DFT results

crystal	system	theory	remark	¹⁷O QCC (C_Q) [MHz]
low-density amorphous InGaZnO$_{4}$ (4.75 g/cm³)	O atom (bonded to 2 In and 1 Ga at 1.82 to 2.14 Å), pristine, quenched model 7	HSE06 on r2SCAN geometries	such values missed their lab check; a learned potential made the glass	4.50